Simulation summary

compound & space group & system & functional & remark & result & lab value \\
\hline
Rb$_{2}$MnF$_{5}$ & P4/mmm & substitutional Mg on the Mn site, 1 in 4 & r²SCAN & doubtful: the moment doesn't fit the electron count, so bands are partly filled on this k-mesh & computed widest gap near the Fermi level 1.462 eV; computed gap between filled and empty levels 0.000 eV & - \\
Ga$_{5}$Al$_{2}$As$_{7}$ & Imm2 & substitutional Ge on the Ga site (site 3 of 3), 1 in 10 & BEEF-vdW & - & computed widest gap near the Fermi level 0.464 eV; computed gap between filled and empty levels 0.000 eV & - \\
ferroelectric LN & - & substitutional Pt on the Nb site, 1 in 8 & DD-RSH-CAM & - & computed widest gap near the Fermi level 2.287 eV; net spin moment of the cell 1 μB; largest spin moment on one atom 0.425 μB & undoped LiNbO3 (R3c): band gap = 4.0 eV (approximate value) \\
Ga3AlPAs3 & P3m1 & Ge substituting for P, 1 in 4 & HSE & - & computed widest gap near the Fermi level 1.334 eV; computed gap between filled and empty levels 0.000 eV & - \\
Li3NbO4 & Pmn21 & - & r²SCAN0 & - & computed widest gap near the Fermi level 8.250 eV; computed gap between filled and empty levels 8.250 eV & - \\
GaAl$_{5}$P$_{2}$As$_{4}$ & P3m1 & - & r²SCANh & - & computed widest gap near the Fermi level 2.148 eV; computed gap between filled and empty levels 2.148 eV & - \\
Ba2ZnO2Cl2 & C2/m & - & HSE & - & computed widest gap near the Fermi level 5.455 eV; computed gap between filled and empty levels 5.455 eV & - \\
SrCu$_{4}$Sn & F$\bar{4}$3m & substitutional Mn on the Cu site, 1 in 16 & HSE & doubtful: the moment doesn't fit the electron count, so bands are partly filled on this k-mesh & computed widest gap near the Fermi level 0.224 eV; computed gap between filled and empty levels 0.000 eV; net spin moment of the cell 5 μB; largest spin moment on one atom 4.309 μB & - \\
CsAlSe2 & Ama2 & Pb substituting for Al, 1 in 8 & r²SCAN+rVV10 & - & computed widest gap near the Fermi level 2.298 eV; computed gap between filled and empty levels 0.525 eV & - \\
Na$_{3}$BS$_{3}$ (sodium orthothioborate) & C2/c & substitutional As on the S site (site 2 of 2), 1 in 12 & HSE & - & computed widest gap near the Fermi level 1.616 eV; computed gap between filled and empty levels 1.616 eV; net spin moment of the cell 1 μB; largest spin moment on one atom 0.247 μB & - \\
KBC$_{4}$N$_{4}$ & I4$_{1}$/a & neutral vacancy on the C sublattice, 40-atom cell & HSE & - & computed widest gap near the Fermi level 5.264 eV; computed gap between filled and empty levels 5.264 eV; net spin moment of the cell 2 μB; largest spin moment on one atom 1.171 μB & - \\
YSc2In3N6 & Pmm2 & Cd substituting for In (site 1 of 3), 1 in 6 & HSE & - & computed widest gap near the Fermi level 2.034 eV; computed gap between filled and empty levels 0.000 eV & - \\